## Mo(s) formation from MoCl4(g) and 4 Al(CH3)3(g) with 4 Al(CH3)2Cl(g) and 2 C2H6(g) as by-products
ωB97M-V with measured sublimation enthalpies results
remark: this method missed its lab check
change in enthalpy on reaction, ΔH, at 298 K: -6.37 eV

## reaction Rh(CH2CHCHCH2)Cp(g) + 9 O2(g) → Rh(s) + 9 CO2(g) + 11/2 H2(g)
ωB97M-V with measured sublimation enthalpies results
remark: this method missed its lab check
change in enthalpy on reaction, ΔH, at 298 K: -38.71 eV

## reaction Ru(PhEt)(chd)(g) + 5 CH3CH(CH3)OH(g) → Ru(s) + 5 CH3C(CH3)O(g) + 7 C2H4(g), PhEt: ethylbenzene, chd: 1,3-cyclohexadiene
CCSD(T) with measured sublimation enthalpies results
change in enthalpy on reaction, ΔH, at 298 K: 4.85 eV

## reaction Ir(acac)(CO)2(g) + 3/2 O2(g) → Ir(s) + 7 CO(g) + 7/2 H2(g), acac: acetylacetonate
ωB97M-V with measured sublimation enthalpies results
remark: this method missed its lab check
change in enthalpy on reaction, ΔH, at 298 K: -0.93 eV